| compound | symmetry | theory | result |
|---|---|---|---|
| Al₂MnI₂Br₆ | C2/m | r²SCAN+U+rVV10 | electron density of states mass 9.4 m_e; effective density of conduction states at 300 K 7.2e+20 per cm³; distance to the next conduction band of its spin 0.07 eV; hole mass 6.6 m_e; hole density of states mass 9.1 m_e; effective density of valence states at 300 K 6.9e+20 per cm³ |
| PmCl3 | P63/mmc | r²SCAN+rVV10 | electron density of states mass 0.86 m_e; effective density of conduction states at 300 K 2e+19 per cm³; distance to the next conduction band 0.50 eV; hole mass 1.6 m_e; hole density of states mass 2.0 m_e; effective density of valence states at 300 K 6.9e+19 per cm³ |
| NaLiPuBr6 | P-31c | r²SCAN+rVV10 | electron density of states mass 6.4 m_e; effective density of conduction states at 300 K 4.1e+20 per cm³; distance to the next conduction band of its spin 0.00 eV; distance to the conduction bottom of the other spin 1.21 eV; hole mass 3.3 m_e; hole density of states mass 3.2 m_e |
| C13H11ClN2OPt | P-1 | r²SCAN+rVV10 | electron density of states mass 4.0 m_e; effective density of conduction states at 300 K 2e+20 per cm³; distance to the next conduction band 0.37 eV; hole mass 8.9 m_e; hole density of states mass 7.4 m_e; effective density of valence states at 300 K 5e+20 per cm³ |